- gaseous Ta(CH2SiMe3)Cl4, name: tetrachloro(trimethylsilylmethyl)tantalum: G0W0@ωB97X-D3(BJ)//ωB97X-D3(BJ) (remark: not checked against measurements) ionization energy of occupied level 7, counted from the highest, degenerate levels grouped 12.3 eV, ionization energy of occupied level 8, counted from the highest, degenerate levels grouped 13.0 eV, ionization energy of occupied level 9, counted from the highest, degenerate levels grouped 13.5 eV, ionization energy of occupied level 10, counted from the highest, degenerate levels grouped 13.6 eV, ionization energy of occupied level 11, counted from the highest, degenerate levels grouped 13.9 eV, ionization energy of occupied level 12, counted from the highest, degenerate levels grouped 14.1 eV
- complex of one nitrogen vacancy and 2 hydrogen atoms near the interface of Al₂O₃ on GaN(0001), 1.5 Å into the GaN from its (0001) gallium-face interface with Al₂O₃ (interface 1): HISS (remark: one site in one model; the defect moves or rebonds away from this site; includes a wider rearrangement of the stack; the passivant doesn't stay bonded at the defect; its depth differs with its charge; not checked against measurements) E_B (positive = exothermic binding) from 2 atomic H, same charge +3 on both sides of the reaction 3.65 eV, E_b relative to 2 isolated H atoms (E_b > 0 if bound), E_F at the valence band maximum of GaN 7.46 eV, energy gained on binding 2 isolated hydrogen atoms, Fermi level at mid-gap of GaN 3.65 eV
- bare MgO(100) surface, ordered monolayer of the phosphonic acid C4H11O3P (R-PO(OH)2 → RPO3H* + H*, R = butyl, H* on a surface anion), packing density 3.25 molecules/nm², 2 per supercell: rev-vdW-DF2 (remark: this kind of calculation missed its lab check) film thickness from the topmost atom of the uncoated substrate to the topmost atom of the monolayer, ignoring hydrogen 6.1 Å
- initially bare ZrN(100), after adsorbing 9.5 I per nm², 0.84 nm² cell: r2SCAN+rVV10 (remark: from a provisional projection) pre-modification mean ICOHP of the back bonds to N that survive, at surface Zr that becomes bonded to 1 added I -3.69 eV, final-state average ICOHP of the unbroken back bonds to N of surface Zr atoms having 1 added I neighbours -3.63 eV
- Ge(110), with one H on each top Ge atom, after adsorbing 17.7 O per nm², removal of one surface atom as GeO(g), 1.36 nm² cell: HSE06//r2SCAN+rVV10 (remark: not checked against measurements; a rebuilt layer, which a real surface needn't reach; an upper bound) removal energy at the easiest site found, with any ligands taken from the surface 3.41 eV
- hexagonal VSi₂ (P6₂22), C interstitial (Cᵢ), C at the most stable site, with 4 Si and 4 V neighbors, relative to diamond: r2SCAN (remark: not checked against measurements) solution energy E_sol excluding zero-point energy 2.74 eV
- amorphous In-Ga-Zn-O (In:Ga:Zn = 3:1:1), O atom (bonded to 1 In, 1 Ga and 2 Zn; 3.80 Å from the defect) at interstitial H (charge -1; as a hydroxyl; nearest metals Zn at 2.3 Å, In at 2.4 Å, In at 2.5 Å, In at 3.0 Å and In at 3.2 Å): HSE06 on r2SCAN geometries (remark: such values missed their lab check; a learned potential made the glass; it may ionize in a larger cell; metals trap two of the electrons, and in HSE06 such forms are almost never as stable as charge +1) ¹⁷O quadrupolar coupling constant C_Q -2.48 MHz
- Pca2_1 Hf₀.₅Zr₀.₅O₂ (100) slab in vacuum (6 cation layers), polar axis c, Hf and Zr in alternate planes, 1×2 cell, bare, doped with 1 N for O and 1 F for O per 51 Å² cell, dopants in the second cation layer at the face with the lower vacuum level before doping: r2SCAN on r2SCAN+rVV10 geometries (remark: the same calculation in r2SCAN+rVV10 missed its lab check; the doped film is only metastable; the doped film is only metastable with the dopants in the middle) dopant segregation energy ΔE_seg from the middle of the film (negative when favoured) -0.076 eV per N
- wurtzite AlN (P63mc), As on Al's site, net spin 1 μB at charge -1 and 0 μB at charge -2: HSE06 (remark: one charge is never the lowest (negative U)) (−1/−2) double acceptor level above the valence band 4.49 eV, (−1/−2) double acceptor level below the conduction band 1.11 eV
- ZrSiO4 (I41/amd), Pb on Si's site: DD-RSH-CAM (remark: this charge state isn't settled) d_min(Pb–O), q = +4 1.95 Å, Pb displacement from the ideal lattice site, charge state +4 1.66 Å, d_min(Pb–O), q = +3 1.92 Å, Pb displacement from the ideal lattice site, charge state +3 1.38 Å, d_min(Pb–O), q = 0 1.94 Å, Pb displacement from the ideal lattice site, charge state 0 0.04 Å
- HCOO adsorbed on Ru(0001) precovered with 2.9 tmm per nm², 1.02 nm² cell, tmm: trimethylenemethane: rev-vdW-DF2 q_ads (Bader) -0.65 e, change in surface work function after adsorption -0.04 eV, ω_max of the adsorbate (harmonic) 2926 cm^-1
- Hf(NH₃)F₂(a) → Hf(NH₃)F(a) + F(a) on HfN(100)-Hf/N: RPBE//rev-vdW-DF2 intrinsic activation energy of the surface step, from the adsorbed reactant 1.35 eV
- Sc in place of one Pd atom 1.9 Å below the Pd(100) surface: RPBE on rescaled rev-vdW-DF2 geometries (remark: the same calculation in rev-vdW-DF2 missed its lab check on pure metals) reaction energy ΔE for host + Sc(s) → Sc-substituted host + Pd(s) -3.81 eV, energy of the impurity at this site relative to the same kind of site 3.9 Å deep (negative means more stable here) -0.20 eV
- Fe(CO)₃⁻ formation through loss of neutral PF₃ in DEA to gaseous Fe(CO)₃(PF₃): PBE0-D3(BJ)//ωB97X-D3(BJ) (remark: not checked against measurements; a ground state's spin is unsure) thermochemical threshold E_th(0 K) -0.20 eV
- a free-standing (111) film of 4 cation layers cut from brookite (Pbca) TiO2, indexed on a 9.2 × 5.4 × 5.1 Å cell, with 4 HF taken up on each face per 74 Å² cell: r2SCAN+rVV10 (remark: not checked against measurements) surface stress f along the 7.47 Å cell axis (f > 0 for tension) -0.87 N/m, surface stress f_⊥ (perpendicular to the 7.47 Å cell edge, positive for tension) -0.65 N/m, magnitude of the surface shear stress along the 7.47 Å cell edge 0.45 N/m
- reaction Rh(acac)(cod)* + O* → Rh(cod)* + CH3C(O)2CHC(CH3)O* on Rh(211) precovered with 7.9 O per nm², 1.78 nm² cell, acac: acetylacetonate, cod: 1,5-cyclooctadiene: RPBE//rev-vdW-DF2 (remark: the layer rearranges into a higher form than its reference, and a lower one may exist; the clean surface's value is doubtful; the clean surface was searched harder than the layer; only an estimate, as no saddle converged; it binds differently on the clean surface; the clean surface's cell may differ in width) coverage-induced shift of the transition-state energy from its clean-surface value, both relative to the gas phase 3.18 eV
- hexagonal La2O3 (P-3m1), N on O's site next to Zr on La's site, charge +1, spin 1/2, on the O site with 6 La at a mean 2.73 Å, about C1 symmetry: r2SCAN on HSE06 geometries (remark: this charge is never the stable one) combined contribution of all lanthanum atoms to the net spin magnetisation 0.05 electrons, combined contribution of all nitrogen atoms to the net spin magnetisation 0.84 electrons, combined contribution of all oxygen atoms to the net spin magnetisation 0.13 electrons, combined contribution of all zirconium atoms to the net spin magnetisation -0.01 electrons
- cubic C (Fd3̄m), O–Ge complex (O(C)–Ge(C)), defect charge -1, C1 point symmetry: r2SCAN O-C bond distance at the defect site 1.302 Å, net integrated spin magnetization 1 μB
- aqueous Br₂ oxidizing the Si-Si bond of the silicon model cluster SiH₃-SiH₃, etchant conc. 1 M, single-step oxidation, 3 added explicit H₂O: LC-ωPBE-D3(BJ)/SMD//B3LYP-D4 (remark: this method missed its lab check) Gibbs free energy barrier at 25 °C (largest rise from the reactants or any preceding minimum) 101.6 kJ/mol, base-10 logarithm of the per-bond Eyring rate in s⁻¹ at 25 °C and an etchant concentration of 1 mol L⁻¹ -5.0
- β-Ga₂O₃ (010) surface without adsorbates, Cl atom (in Cl4Ta; bonded to Ta, and to Ga of the surface; Cl-Ta 2.71 Å, Cl-surface Ga 2.26 Å) of reacted TaCl5 (split into Cl4Ta (on Ga and O) and Cl (on Ga)), 0.73 nm⁻² coverage: PBEsol ΔSCF on r2SCAN+rVV10 geometries (remark: its lab check passed, but had no case like this; the surface is metastable, as it has a lower form; other products may be lower) binding energy E_b of the chlorine 2p3/2 level with respect to the vacuum level of the surface without adsorbates (calibrated to one measured line) 204.92 eV
- TiN(111) with NH adsorbed at 100% of the lattice positions that the next N atoms would occupy, Si atom (in SiH2; bonded to 2 H, and to 2 N of the surface) of reacted SiH2I2 (split into SiH2 (on N) and 2 × I (with no bond to the surface)), 1.08 nm⁻² coverage: r2SCAN+rVV10 (remark: an idealized termination; other products may be lower) shortest Si–H bond length 1.47 Å, longest Si-H bond distance 1.48 Å, length of the Si-N bond to the substrate 1.79 Å, perpendicular height above the outermost heavy atom of the adsorbate-free substrate 1.4 Å
- O vacancy with 2 added H atoms near the amorphous HfO₂/amorphous InGa₃Zn₂O₈ interface, z = 0.7 Å into amorphous InGa₃Zn₂O₈, with z = 0 at interface 1: r2SCAN (remark: one site in one model; a nearby site is lower; a lower state of another sort isn't counted; a lower structure may be missing; the passivant doesn't stay bonded at the defect; includes a wider rearrangement of the stack; not checked against measurements) reaction energy of passivation with H₂ as the atomic reservoir, E_F at midgap of amorphous InGa₃Zn₂O₈ (negative if exothermic) -2.55 eV
- bulk GaF₃ crystal (R-3c), etch reaction GaF3(s) + PEt3(g) → GaF3(PEt3)(g): ωB97M-V//r2SCAN+rVV10 (remark: only r2SCAN+rVV10 has a lab check's verdict) overall energy of reaction per atom etched 0.91 eV
- As vacancy near the pseudomorphic In₀.₅Ga₀.₅P/GaAs(001) interface, 4.9 Å from the interface 1 plane, in GaAs, coordinated to 4 Ga: HSE06 (remark: one site in one model; a metastable level; this method missed its lab check; includes rebonding) defect level above the GaAs VBM for a change of charge from 0 to -1 with atoms frozen in the initial-state geometry 1.10 eV, ionic relaxation energy in charge state -1 after a vertical transition from charge state 0 0.45 eV, defect level above the GaAs VBM for a change of charge from -1 to 0 with atoms frozen in the initial-state geometry 0.12 eV, ionic relaxation energy in charge state 0 after a vertical transition from charge state -1 0.53 eV, mass-weighted distortion ΔQ (0/-1) 13.8 amu^½ Å